Ti$_2$Nb$_7$WSe$_{14}$S$_2$ (P$\bar{6}$m2) by r²SCAN+rVV10 -> V/N 20.5 Å3/atom